Calculated properties

| Crystal | Symmetry | Case | Functional | Remark | Result |
|---|---|---|---|---|---|
| Au2Cu2SnSb | I4mm | (100) surface, 8.3 Å film | HISS | - | work function 4.56 eV |
| W2Mo3S2Se8 | - | Ta substituting for W (next to 6 Se) in a sheet, 16.7% Ta | WC | - | calculated largest E_g near the Fermi energy 1.365 eV; calculated E_gap (HOMO-LUMO) 0.000 eV |
| Au2BrI | P4_2cm | - | HSE06+D3(BJ) | - | average electron effective mass 0.46 m_0 |
| Ba2YZrO6 | C2/m | S substituting for O (5-fold site), 1 in 18 | OFR2 | - | electronic density of states near the Fermi level (within about 0.4 eV) 0.850 states/eV per atom |
| HgSr2AsSb | Cmc2_1 | (100) face, 6.9-Å-thick slab | sX-LDA | - | electron affinity 3.23 eV |
| Cs5H4Br | C2/m | - | DSH | - | calculated largest E_g near the Fermi energy 5.612 eV; calculated E_gap (HOMO-LUMO) 5.612 eV |
| WAgCu | I4mm | (100) surface, 10.9 Å film | HSE12 | - | work function 4.35 eV |
| LiNbO3-type ReLiO3 | - | point defect Li_{Re}^{0}, 40-atom host supercell, chemical potentials taken from the elemental phases | OFR2 | doubtful: it includes the strain energy of another functional's geometry | E_form -1.79 eV |